Crystal, Space group, System, Method, Remark, Result
Rb2Hg2SnTe4, No. 12, "Sn-on-Hg antisite defect (Sn_Hg), in the growth environment that most promotes this defect", r2SCAN+rVV10 with HSE06 band edges, further charges may be stable, formation energy with Fermi level at valence band top (charge +2) 0.00 eV; formation energy with Fermi level at valence band top (charge +1) 0.19 eV; formation energy with Fermi level at valence band top (charge 0) 0.36 eV
ordered Sn0.5Ge0.5O2, No. 109, "Ge interstitial (Ge_i), in the growth environment that most promotes this defect", r2SCAN with HSE06 band edges, further charges may be stable, formation energy with Fermi level at valence band top (charge +4) -6.12 eV; formation energy with Fermi level at valence band top (charge +3) -3.83 eV; formation energy with Fermi level at valence band top (charge +2) -2.14 eV; formation energy with Fermi level at valence band top (charge +1) 0.86 eV; formation energy with Fermi level at valence band top (charge 0) 3.90 eV